Task: estimate the HSE06+D3 result for HfS2Br2 in C2/m, no. 12.
Answer: avg. NN distance at the Hf site (8 neighbors) 2.652 Å